| compound | case | method | remark | mean bond length of O bound to 3 cations (at the face with the lower vacuum level) [Å] | mean Bader charge of O bound to 3 cations (at the face with the lower vacuum level) [e] |
|---|---|---|---|---|---|
| t-Hf0.5Zr0.5O2 (101) slab in vacuum (P42/nmc, 2 cation layers) | indexed with a = 3.6 Å, b = 3.6 Å, c = 5.2 Å, Hf and Zr on alternating planes, each surface with 4 × (2 F in place of one O) per 45 Å² | r2SCAN+rVV10 | not checked against measurements; the film left that phase as it relaxed, and what it became depends on the search | 2.09 | -1.30 |